Calculated properties

* Cu2ZnSiSe2S2 (space group C2), holes: HSE06+SOC highest power factor over relaxation time (with a coefficient of at least 100 microvolt per K, 300 K) 12 ×10¹⁰ W/(m K² s)
* Li2ZrF6 (space group C2/c), electrons: r2SCAN+SOC (remark: The electrons are so heavy that they may hop rather than move in bands, which the calculation assumes) highest power factor over relaxation time (300 K) 8.1 ×10¹⁰ W/(m K² s), highest power factor over relaxation time (600 K) 7.5 ×10¹⁰ W/(m K² s), highest power factor over relaxation time (900 K) 6.4 ×10¹⁰ W/(m K² s)